First-principles data

VCrNi<sub>8</sub> in P4/m by LDA => volume 10 Å³ per atom
YHfP<sub>2</sub> in R-3m by PET-MAD-S 1.6 (machine-learned potential) => volume 20 Å³ per atom
CsMgSbBr6 in P312, at 3 GPa by r2SCAN => volume 33 Å³ per atom
Cd3Mg2S4Te in R3m by HSE06 => volume 26 Å³ per atom
In2AlAs2Sb in I-4m2, at 4.5 GPa by r2SCAN => volume 27 Å³ per atom
TiTa<sub>2</sub>V<sub>3</sub>N<sub>6</sub> in P3m1 by OFR2 => volume 9 Å³ per atom
ordered Na<sub>1.25</sub>Li<sub>0.75</sub>O in P-43m by PBEsol => volume 12 Å³ per atom
Nb2Ta3 in C2/m by OFR2 => volume 18 Å³ per atom